Calculated properties

added chlorine atom in amorphous Ti₃₅Si₂₂N₄₃, in one cell, at the most stable site, with nearby atoms Si 2.29, Ti 2.65, Ti 2.82, Ti 2.87, Ti 3.01, Ti 3.35 Å away by r2SCAN (remark: a most stable site has a host atom moved to another place, and a lower one may have been missed; a learned potential made the glass) → Bader charge on Cl -0.76 e, approximate partial molar volume of chlorine (per atom) 9.2 Å³, change in the cell's magnetic moment on adding Cl -2.04 μB, largest shift in a host atom's position (one silicon atom) 2.24 angstrom
bare Si(100) slab with p(2×2) dimer buckling, Cl atom (bonded to Si) of intact adsorbed SiMe2Cl2, adsorbate coverage of 0.85 per nm² by r2SCAN on r2SCAN+rVV10 geometries (remark: at best metastable, as a reacted form is lower) → Cl Bader charge (ground state) -0.76 e, Bader atomic charge q(Cl) in the core-hole final state, hole charge counted 0.02 e, core-hole-induced increase in the adsorbate's Bader electron count (overestimates CT) 0.16
clean AlN(101̄0), Cl atom (bonded to Mo) of intact adsorbed MoO2Cl2, adsorbate coverage of 1.08 per nm² by r2SCAN on r2SCAN+rVV10 geometries (remark: partly dissociated, with a bond stretched by over 18%; at best metastable, as a reacted form is lower) → Cl Bader charge (ground state) -0.47 e
OsAl (Pm3̄m), Cl bound to the Al vacancy, Cl coordination: 4 Al + 3 Os, one Os atom shifted from Os site to Al site by r2SCAN → Bader charge on Cl -0.87 e, V_Bader(Cl) 16.1 Å³
Ru(0001) (clean surface), Cl atom (bonded to Si) of intact adsorbed SiCl4, adsorbate coverage of 0.99 per nm² by r2SCAN on r2SCAN+rVV10 geometries (remark: at best metastable, as a reacted form is lower) → Cl Bader charge (ground state) -0.72 e
cadmium(II) sulfide (CdS) (P6₃mc), substitutional Cl solute on the S site at the (0001) deformation fault (I2), net charge +1 e by r2SCAN → net atomic charge of Cl from Bader analysis, site nearest the fault plane -0.67 e, nearest-neighbor distance of Cl on the site nearest the fault plane 2.779 angstrom, Bader charge of Cl far from the fault -0.67 e, shortest bond length of Cl in the bulk-like region away from the fault 2.776 angstrom
non-crystalline Al₂O₃ carrying 7.2 fluorine atoms per nm² of surface, Cl atom (bonded to Ta, and to Al of the surface; Cl-Ta 2.72 Å, Cl-surface Al 2.31 Å) of intact adsorbed TaCl5, adsorbate coverage of 0.90 per nm² by r2SCAN on r2SCAN+rVV10 geometries (remark: one small patch, and a learned potential made the glass; the surface is metastable, as it has a lower form; a bond of the surface opens) → Cl Bader charge (ground state) -0.76 e, Bader atomic charge q(Cl) in the core-hole final state, hole charge counted -0.02 e, core-hole-induced increase in the adsorbate's Bader electron count (overestimates CT) 0.13
clean NiSi(010) (Pnma setting, b the shortest axis), Cl atom (in Cl2HSi; bonded to Si) of reacted SiHCl3 (split into Cl2HSi (on Ni and Si) and Cl (on Si)), adsorbate coverage of 0.89 per nm² by r2SCAN on r2SCAN+rVV10 geometries (remark: the thin slab distorts; the surface is metastable, as it has a lower form; other products may be lower) → Cl Bader charge (ground state) -0.75 e, Bader atomic charge q(Cl) in the core-hole final state, hole charge counted -0.05 e, core-hole-induced increase in the adsorbate's Bader electron count (overestimates CT) 0.57